Calculated properties

We ran r2SCAN on La₂Pd₃PtZn₄ (P4̄m2, #115) and found that its mean Bader basin volume V_Bader of La is 22.0 Å^3, its mean Bader basin volume V_Bader of Pd is 22.0 Å^3, its mean Bader basin volume V_Bader of Pt is 23.2 Å^3 and its mean Bader basin volume V_Bader of Zn is 14.8 Å^3.
When MgPtAl₂ (Cmcm, #63) is calculated with r2SCAN, the N(E_F) with SOC is 0.30 per eV per atom and the cohesive energy per atom with spin-orbit coupling (SOC) is 4.27 eV atom⁻¹.
We ran r²SCAN+rVV10 shifted to the HSE06 gap on Rb₂RuBr₄F₂ (C2/m, #12) and found that its refractive index extrapolated to infinite wavelength is 1.87, its ion-clamped dielectric constant is 3.48, its RI at 589 nm is 1.94, its optical anisotropy Δn in the long-wavelength limit is 0.223, its birefringence Δn at 589 nm is 0.286 and its optical absorption edge at 1 μm⁻¹ (direct transitions only) is 3.21 eV.
We ran r2SCAN on Hf₃Co₂Cu₃ (P6̄2m, #189) and found that its modulus of rigidity (G) is 61.7 GPa, its modulus of elasticity is 162 GPa, its Poisson ratio is 0.31, its crystal density is 11.5 g/cm3, its hydrostatic bulk modulus is 142 GPa and its universal anisotropy index A^U is 0.15.